HfCoNiSi3 (hafnium cobalt nickel silicide) [R3m, no. 160], Au dopant on a Ni site (Au_{Ni}), 1 out of 4 by DFT-r2SCAN -> substitution energy 1.06 eV
Y-Co-Zn compound Y2Co2Zn [Immm, no. 71], Pt dopant on a Co site (Pt_{Co}), 1 out of 12 by r2SCAN+rVV10 -> substitution energy -3.20 eV